Simulation summary

When Ti3Se2S4 (#156) is calculated with r²SCAN+rVV10, the electrons per atom (filled shells, Ti 3d) is 2.6, the electrons per atom (filled shells, Se 4p) is 4.4, the band centre from the Fermi level (filled shells, Se 4p) is -2.88 eV, the electrons per atom (filled shells, S 3p) is 4.6 and the band centre from the Fermi level (filled shells, S 3p) is -3.37 eV.